Computed values

compound; functional; remark; result
gas-phase reaction MoO2F2 + H2 → MoO2HF + HF; PBE0-D3(BJ); not checked against measurements; "activation enthalpy at 298 K (one step, from separated reactants) 150.0 kJ/mol; activation entropy at 298 K and 1 bar (one step, from separated reactants) -114 J/(mol K)"
the gas-phase reaction InMe2(tBu) → InHMe2 + Me2C=CH2; ωB97M(2)//PBE0-D3(BJ); not checked against measurements; activation enthalpy at 298 K (one step) 155.6 kJ/mol
the gas-phase abstraction TaF5 + H → TaF4 + HF; PW6B95-D3(BJ)//ωB97X-D3(BJ); "the same calculation in ωB97M-V missed its lab check on activation energies; strong spin-orbit coupling is left out"; activation enthalpy at 298 K (from separated reactants, doublet path) 65.3 kJ/mol
gas-phase reaction TiCl4 + H2O → TiCl3(OH) + HCl; ωB97M-V//PBE0-D3(BJ); "not checked against measurements; the barrier from the reactants' complex may be much higher"; "activation enthalpy at 298 K (one step, from separated reactants) 40.9 kJ/mol; Gibbs energy of activation at 298 K and 1 bar (one step, from separated reactants) 79 kJ/mol; Gibbs energy of activation at 500 K and 1 bar (one step, from separated reactants) 106 kJ/mol; Gibbs energy of activation at 700 K and 1 bar (one step, from separated reactants) 133 kJ/mol"